At the PBEsol on r²SCAN+rVV10 geometries level, a short-circuited Cu(111)/wurtzite Al0.86B0.14N(0001)/Cu(111) capacitor (tFE = 8 cation layers, ordered alloy (minority-cation zigzag chains), Cu (fcc) strained to the FE, abrupt interfaces, single domain) (remark: the same calculation in HSE06 missed its lab check; the electrode is strained by up to 6.1%) shows an electron barrier (interface that the polarization points away from) of 3.19 eV, an electron barrier (interface that the polarization points toward) of 2.63 eV, a hole barrier (interface that the polarization points away from) of 1.23 eV and a hole barrier (interface that the polarization points toward) of 1.80 eV.

According to PBEsol with a finer k-mesh on r²SCAN+rVV10 geometries, a short-circuited Rh(111)/wurtzite Al0.86Sc0.14N(0001)/Rh(111) capacitor (tFE = 8 cation layers, ordered alloy (minority-cation zigzag chains), Rh (fcc) strained to the FE, abrupt interfaces, single domain) (remark: the same calculation in HSE06 missed its lab check) has an electron barrier (interface that the polarization points away from) of 1.91 eV, an electron barrier (interface that the polarization points toward) of 2.01 eV, a hole barrier (interface that the polarization points away from) of 1.46 eV and a hole barrier (interface that the polarization points toward) of 1.36 eV.

At the HSE06 band edges on the r²SCAN+rVV10 line-up level, a ferroelectric Pca2_1 Hf0.5Zr0.5O2(001) film sandwiched between O-terminated RuO2(100) electrodes under short-circuit conditions (8 cation planes thick, ordered alloy, rutile RuO2 strained to fit the film, abrupt single-domain model, polarization counted from cubic fluorite, with 1/2 O removed and 1/2 N added for each outermost cation at its top interface, polarized away from the top interface) (remark: this method missed its lab check; an electrode reconstructed; sensitive to spin) shows an electron barrier (interface that the polarization points away from) of 3.36 eV, an electron barrier (interface that the polarization points toward) of 2.37 eV, a hole barrier (interface that the polarization points away from) of 2.38 eV and a hole barrier (interface that the polarization points toward) of 3.37 eV.

At the LDA on r²SCAN+rVV10 geometries level, an MFM capacitor at V = 0 (film: Pca21 ZrO2 (111), both electrodes: Ru (0001)) (6 cation planes thick, hcp Ru strained to fit the film, abrupt single-domain model, polarization counted from cubic fluorite, with 1/2 H added for each outermost cation at its top interface, polarized away from the top interface) (remark: the same calculation in HSE06 missed its lab check) shows an electron barrier (interface that the polarization points away from) of 1.39 eV, an electron barrier (interface that the polarization points toward) of 1.54 eV, a hole barrier (interface that the polarization points away from) of 2.38 eV and a hole barrier (interface that the polarization points toward) of 2.23 eV.

According to RPBE on r²SCAN+rVV10 geometries, a polar tetragonal (P4mm) BaTiO3(001) slab between the (001) faces of two short-circuited platinum electrodes (17 cation planes, BaO-terminated, fcc Pt strained to the film, abrupt single-domain model, Ca in place of all the outermost cations at the top interface, polarized away from the top interface) (remark: the same calculation in HSE06 missed its lab check) has an electron barrier (interface that the polarization points away from) of 0.80 eV, an electron barrier (interface that the polarization points toward) of 0.98 eV, a hole barrier (interface that the polarization points away from) of 1.11 eV and a hole barrier (interface that the polarization points toward) of 0.94 eV.

At the PBEsol on r²SCAN+rVV10 geometries level, a shorted capacitor with a tetragonal PbTiO3 (001) ferroelectric layer (P4mm) on SrRuO3(001) with SrO termination and under Pd(001) (17 cation layers ending in TiO2, cubic perovskite SrRuO3 and fcc Pd coherently strained to the film, ideal abrupt interfaces, single-domain, P ↓) (remark: the same calculation in HSE06 missed its lab check; carriers spilled into the film in r2SCAN+rVV10, so barriers and fields reflect a pinned band edge, not the interface) shows an electron barrier (interface that the polarization points away from) of 0.78 eV, an electron barrier (interface that the polarization points toward) of -0.35 eV, a hole barrier (interface that the polarization points away from) of 0.85 eV and a hole barrier (interface that the polarization points toward) of 1.99 eV.

At the r²SCAN+rVV10 level, a shorted capacitor of polar (Pca21) ZrO2 (001) between Co-ended CoSi2(001) electrodes (8 cation planes thick, fluorite-type CoSi2 strained to fit the film, abrupt single-domain model, polarization counted from cubic fluorite) (remark: the same calculation in HSE06 missed its lab check) shows an electron barrier (interface that the polarization points away from) of 1.30 eV, an electron barrier (interface that the polarization points toward) of 2.82 eV and a hole barrier (interface that the polarization points toward) of 1.61 eV.

At the PBEsol on r²SCAN+rVV10 geometries level, a shorted capacitor of polar (Pca21) Hf0.5Zr0.5O2 (001) between RuAl(110) electrodes (8 cation planes thick, ordered alloy, CsCl-type RuAl strained to fit the film, abrupt single-domain model, polarization counted from cubic fluorite, with 1 O added for each outermost cation at its top interface, polarized toward the top interface) (remark: the same calculation in HSE06 missed its lab check) shows an electron barrier (interface that the polarization points away from) of 1.38 eV, an electron barrier (interface that the polarization points toward) of 1.33 eV, a hole barrier (interface that the polarization points away from) of 2.67 eV and a hole barrier (interface that the polarization points toward) of 2.71 eV.

According to HSE06 band edges on the r²SCAN+rVV10 line-up, a shorted capacitor of tetragonal (P4mm) PbTiO3 (001) between SrO-ended SrRuO3(001) electrodes (17 cation planes thick, ending in TiO2, cubic perovskite SrRuO3 strained to fit the film, abrupt single-domain model, with Nb in place of all the outermost cations at its top interface, polarized away from the top interface, reached by spontaneous reversal from the opposite polarity) (remark: this method missed its lab check; sensitive to the k-mesh; carriers spilled into the film in r2SCAN+rVV10, so barriers and fields reflect a pinned band edge, not the interface; electrons in the film probably pin an interface's barrier) has an electron barrier (interface that the polarization points away from) of 0.77 eV, an electron barrier (interface that the polarization points toward) of 0.16 eV, a hole barrier (interface that the polarization points away from) of 2.13 eV and a hole barrier (interface that the polarization points toward) of 2.75 eV.

According to PBEsol on r²SCAN+rVV10 geometries, a shorted capacitor of polar (Pca21) Hf0.5Zr0.5O2 (111) between Ru(0001) electrodes (6 cation planes thick, ordered alloy, hcp Ru strained to fit the film, abrupt single-domain model, polarization counted from cubic fluorite, with W in place of the metal of the electrode's first plane at its top interface, polarized toward the top interface) (remark: the same calculation in HSE06 missed its lab check; the film became distorted at an interface) has an electron barrier (interface that the polarization points away from) of 1.50 eV, an electron barrier (interface that the polarization points toward) of 1.06 eV, a hole barrier (interface that the polarization points away from) of 2.52 eV and a hole barrier (interface that the polarization points toward) of 2.96 eV.

According to RPBE on r²SCAN+rVV10 geometries, a shorted ferroelectric capacitor with P4mm PbZr0.5Ti0.5O3(001) meeting the terminal Ir plane of IrAl(001) at both interfaces (17 cation planes thick, ending in (Zr,Ti)O2, ordered alloy, CsCl-type IrAl strained to fit the film, abrupt single-domain model) (remark: the same calculation in HSE06 missed its lab check; the electrode is strained by up to 5.7%; sensitive to the k-mesh; carriers spilled into the film in r2SCAN+rVV10, so barriers and fields reflect a pinned band edge, not the interface) has an electron barrier (interface that the polarization points away from) of 0.97 eV, an electron barrier (interface that the polarization points toward) of -0.25 eV, a hole barrier (interface that the polarization points away from) of 1.54 eV and a hole barrier (interface that the polarization points toward) of 2.76 eV.

According to LDA on r²SCAN+rVV10 geometries, a shorted capacitor with tetragonal (P42/nmc) ZrO2(100) meeting the terminal Ta plane of TaN(111) at both interfaces (8 cation planes, film clamped to the polar phase's lattice, pseudocubic indices, fourfold axis in-plane along the polar phase's long axis, rock-salt TaN strained to the film, abrupt single-domain model) (remark: the same calculation in HSE06 missed its lab check; an electrode reconstructed; a band edge may be pinned at the Fermi level) has an electron barrier (mean of both interfaces) of 0.32 eV and a hole barrier (mean of both interfaces) of 3.69 eV.

According to RPBE on r²SCAN+rVV10 geometries, an MFM capacitor at V = 0 (film: Pca21 ZrO2 (001), both electrodes: W (110)) (8 cation planes thick, bcc W strained to fit the film, abrupt single-domain model, polarization counted from cubic fluorite, with 1/2 O removed and 1/2 F added for each outermost cation at its top interface, polarized away from the top interface) (remark: the same calculation in HSE06 missed its lab check) has an electron barrier (interface that the polarization points away from) of 1.20 eV, an electron barrier (interface that the polarization points toward) of 1.70 eV, a hole barrier (interface that the polarization points away from) of 2.75 eV and a hole barrier (interface that the polarization points toward) of 2.25 eV.

At the HSE06 band edges on the r²SCAN+rVV10 line-up level, a ferroelectric Pca2_1 ZrO2(001) film sandwiched between Ti-terminated TiN(111) electrodes under short-circuit conditions (8 cation planes thick, rock-salt TiN strained to fit the film, abrupt single-domain model, polarization counted from cubic fluorite, with 1 O added for each outermost cation at its top interface, polarized toward the top interface) (remark: this method missed its lab check) shows an electron barrier (interface that the polarization points away from) of 1.38 eV, an electron barrier (interface that the polarization points toward) of 1.58 eV, a hole barrier (interface that the polarization points away from) of 4.21 eV and a hole barrier (interface that the polarization points toward) of 4.02 eV.

At the LDA on r²SCAN+rVV10 geometries level, a shorted capacitor of wurtzite Al0.67Sc0.33N (0001) on Mo(110) and under Al(111) (8 cation planes thick, ordered alloy with zigzag chains of the rarer cation, bcc Mo and fcc Al strained to fit the film, abrupt single-domain model, polarized toward the top interface) (remark: the same calculation in HSE06 missed its lab check) shows an electron barrier (interface that the polarization points away from) of 0.75 eV, an electron barrier (interface that the polarization points toward) of 0.76 eV, a hole barrier (interface that the polarization points away from) of 2.02 eV and a hole barrier (interface that the polarization points toward) of 2.01 eV.

According to HSE06 band edges on the r²SCAN+rVV10 line-up, a ferroelectric Pca2_1 Hf0.5Zr0.5O2(001) film sandwiched between Ti-terminated TiN(111) electrodes under short-circuit conditions (8 cation planes thick, ordered alloy, rock-salt TiN strained to fit the film, abrupt single-domain model, polarization counted from cubic fluorite, with V in place of all the outermost cations and 1/2 O added for each outermost cation at its top interface, polarized away from the top interface) (remark: this method missed its lab check; some inner layers became distorted; sensitive to spin) has an electron barrier (interface that the polarization points away from) of 2.62 eV, an electron barrier (interface that the polarization points toward) of 0.98 eV, a hole barrier (interface that the polarization points away from) of 3.15 eV and a hole barrier (interface that the polarization points toward) of 4.79 eV.